DFT results

| Formula | Space group | Theory | Energy of mixing from Ca2ZnSi and Ca2CdSi in the Fm-3m structure [meV/atom] |
|---|---|---|---|
| tetragonal Ca₄ZnCdSi₂ | P4/mmm, #123 | PET-OMat-S (machine-learned potential) | 0.804 |
| cubic Ca₈Zn₃CdSi₄ | Pm3̄m, #221 | DFT (PBEsol) | 0.828 |